We ran DFT-r2SCAN on Pd15Zn4Bi (No. 123) and found that its plasma energy is 3.57 eV, its r.m.s. Fermi speed is 2.88 ×10⁵ m/s, its product of resistivity and mean free path is 14.3 ×10⁻¹⁶ Ω m², its lowest Drude plasma frequency is 3.23 eV, its largest principal plasma frequency is 3.73 eV and its best-axis ρλ is 13.5 ×10⁻¹⁶ Ω m².
We ran DFT-r2SCAN on Fe7Rh (No. 229) and found that its plasma energy is 5.26 eV, its r.m.s. Fermi speed is 4.06 ×10⁵ m/s, its product of resistivity and mean free path is 10.1 ×10⁻¹⁶ Ω m² and its degree of transport spin polarisation is 49 %.
We ran DFT-r2SCAN on MgTi2Pt2CuZn2 (No. 115) and found that its plasma energy is 2.71 eV, its r.m.s. Fermi speed is 2.76 ×10⁵ m/s, its product of resistivity and mean free path is 19.6 ×10⁻¹⁶ Ω m², its lowest Drude plasma frequency is 2.66 eV, its largest principal plasma frequency is 2.80 eV and its best-axis ρλ is 19.6 ×10⁻¹⁶ Ω m².
When Au2Ga (No. 11) is calculated with DFT-r2SCAN, the plasma energy is 6.80 eV, the r.m.s. Fermi speed is 10.5 ×10⁵ m/s, the product of resistivity and mean free path is 11.6 ×10⁻¹⁶ Ω m², the lowest Drude plasma frequency is 6.50 eV, the largest principal plasma frequency is 7.16 eV and the best-axis ρλ is 9.91 ×10⁻¹⁶ Ω m².
We ran DFT-r2SCAN on Y2NiAu3Ga4 (No. 115) and found that its plasma energy is 5.23 eV, its r.m.s. Fermi speed is 6.34 ×10⁵ m/s, its product of resistivity and mean free path is 11.7 ×10⁻¹⁶ Ω m², its lowest Drude plasma frequency is 4.78 eV, its largest principal plasma frequency is 5.44 eV and its best-axis ρλ is 10.4 ×10⁻¹⁶ Ω m².
We ran DFT-r2SCAN on ZrTi2SnC (No. 123) and found that its plasma energy is 1.86 eV, its r.m.s. Fermi speed is 2.58 ×10⁵ m/s, its product of resistivity and mean free path is 39.1 ×10⁻¹⁶ Ω m², its lowest Drude plasma frequency is 1.72 eV, its largest principal plasma frequency is 1.93 eV and its best-axis ρλ is 34.9 ×10⁻¹⁶ Ω m².
We ran DFT-r2SCAN on Sc2Ni2Al (No. 15) and found that its plasma energy is 3.28 eV, its r.m.s. Fermi speed is 3.12 ×10⁵ m/s, its product of resistivity and mean free path is 15.3 ×10⁻¹⁶ Ω m², its lowest Drude plasma frequency is 2.47 eV, its largest principal plasma frequency is 4.03 eV and its best-axis ρλ is 10.4 ×10⁻¹⁶ Ω m².
We ran DFT-r2SCAN on MoBe22 (No. 227) and found that its plasma energy is 3.85 eV, its r.m.s. Fermi speed is 5.80 ×10⁵ m/s and its product of resistivity and mean free path is 19.8 ×10⁻¹⁶ Ω m².
When Rh2FeGa (No. 225) is calculated with DFT-r2SCAN, the plasma energy is 4.47 eV, the r.m.s. Fermi speed is 3.02 ×10⁵ m/s, the product of resistivity and mean free path is 14.3 ×10⁻¹⁶ Ω m² and the degree of transport spin polarisation is 82 %.
We ran DFT-r2SCAN on SrLa5Ag6 (Cmmm) and found that its plasma energy is 3.85 eV, its r.m.s. Fermi speed is 4.65 ×10⁵ m/s, its product of resistivity and mean free path is 16.1 ×10⁻¹⁶ Ω m², its lowest Drude plasma frequency is 3.31 eV, its largest principal plasma frequency is 4.29 eV and its best-axis ρλ is 13.1 ×10⁻¹⁶ Ω m².
When LaPt2SbAs (No. 129) is calculated with DFT-r2SCAN, the plasma energy is 3.78 eV, the r.m.s. Fermi speed is 6.55 ×10⁵ m/s, the product of resistivity and mean free path is 23.4 ×10⁻¹⁶ Ω m², the lowest Drude plasma frequency is 2.29 eV, the largest principal plasma frequency is 4.34 eV and the best-axis ρλ is 18.1 ×10⁻¹⁶ Ω m².
When NiTa3S6 (P6322) is calculated with DFT-r2SCAN, the plasma energy is 2.23 eV, the r.m.s. Fermi speed is 3.66 ×10⁵ m/s, the product of resistivity and mean free path is 36.4 ×10⁻¹⁶ Ω m², the lowest Drude plasma frequency is 0.70 eV, the largest principal plasma frequency is 2.68 eV and the best-axis ρλ is 25.1 ×10⁻¹⁶ Ω m².
We ran DFT-r2SCAN on PrRuSn (No. 62) and found that its plasma energy is 2.53 eV, its r.m.s. Fermi speed is 3.17 ×10⁵ m/s, its product of resistivity and mean free path is 25.7 ×10⁻¹⁶ Ω m², its lowest Drude plasma frequency is 1.87 eV, its largest principal plasma frequency is 3.14 eV and its best-axis ρλ is 17.5 ×10⁻¹⁶ Ω m².
When Mg6AuBi2 (No. 189) is calculated with DFT-r2SCAN, the plasma energy is 3.17 eV, the r.m.s. Fermi speed is 7.09 ×10⁵ m/s, the product of resistivity and mean free path is 39.3 ×10⁻¹⁶ Ω m², the lowest Drude plasma frequency is 2.11 eV, the largest principal plasma frequency is 4.61 eV and the best-axis ρλ is 21.6 ×10⁻¹⁶ Ω m².
When Y2Cu5Ga5 (No. 47) is calculated with DFT-r2SCAN, the plasma energy is 4.69 eV, the r.m.s. Fermi speed is 5.90 ×10⁵ m/s, the product of resistivity and mean free path is 14.0 ×10⁻¹⁶ Ω m², the lowest Drude plasma frequency is 4.46 eV, the largest principal plasma frequency is 5.06 eV and the best-axis ρλ is 12.8 ×10⁻¹⁶ Ω m².
When Sc6AsO12 (R-3) is calculated with DFT-r2SCAN, the plasma energy is 0.83 eV, the r.m.s. Fermi speed is 0.82 ×10⁵ m/s, the product of resistivity and mean free path is 63.5 ×10⁻¹⁶ Ω m², the lowest Drude plasma frequency is 0.65 eV, the largest principal plasma frequency is 0.91 eV and the best-axis ρλ is 52.9 ×10⁻¹⁶ Ω m².